When Ti4Bi2Sb5As (space group Amm2) (-2.4% biaxial strain in the (010) plane) is calculated with PET-OMat-S (machine-learned potential) (remark: without LO-TO splitting), the highest optical phonon frequency at Γ is 277 cm-1.
We ran DFT (PBEsol) on Cr2MoRh9 (space group P-3m1) and found that its magnetization M is 0.24 μB/atom.
When B11 TiAu (space group P4/nmm) is calculated with r2SCAN meta-GGA, the average DOS within approximately ±0.2 eV of the Fermi level is 0.492 states/eV per atom, the mean carrier speed at the Fermi energy is 4.229 10⁵ m/s, the orientationally averaged unscreened plasma frequency is 4.087 eV, the Drude ħω_p (ab-plane component) is 4.528 eV, the Drude plasma frequency for light polarized along c is 3.016 eV and the (ρλ)_avg over directions is 13.99 10⁻¹⁶ Ω m².
We ran HISS on NaIrTe2 (space group P-3m1) (remark: without LO-TO splitting) and found that its highest optical phonon frequency at Γ is 200 cm-1.
When BiSbIn2S6 (space group Pm) is calculated with DFT (PBEsol) (remark: doubtful), the cell angle beta (conventional cell) is 90.61 degrees.
We ran r2SCANh on Mg3BN3 (space group P63/mmc) (biaxially strained by +0.75% in the (0001) plane) and found that its computed band-gap energy is 2.42 eV.
We ran r2SCAN meta-GGA on Rh2Au3 (space group I4/mmm) and found that its average DOS within approximately ±0.2 eV of the Fermi level is 0.829 states/eV per atom, its spin polarization near the Fermi level is -48.76 % and its largest on-site spin moment is 0.930 Bohr magnetons.
We ran M06-SX on Sc3Sb2 (space group R-3m) and found that its computed band-gap energy is 0.00 eV.